Computed values

formula & theory & remark & energy change of the surface reaction, each species adsorbed on its own [eV] \\
\hline
the reaction cyclo[C(CH3)(SiI2)CHCHCHCH]* → cyclo[C(CH3)(SiI)CHCHCHCH]* + I* on Si-terminated PtSi(011) (axes b < a < c) & rev-vdW-DF2 & not checked against measurements & -0.16 \\
H-transfer step from adsorbed CH$_{3}$CH$_{2}$CH$_{2}$ to the W(110) surface, CH$_{3}$CH$_{2}$CH$_{2}$* → CH$_{3}$CHCH$_{2}$* + H* & rev-vdW-DF2 & not checked against measurements & -0.60 \\
the reaction CH3CH2CHC* → CH3CHCHC* + H* on Si-terminated C54-TiSi2(111) & optB88-vdW//rev-vdW-DF2 & not checked against measurements & 0.31 \\
the reaction AlF* → Al* + F* on Ru(0001) & optB88-vdW//rev-vdW-DF2 & this method puts whole depositions too far uphill & 1.65 \\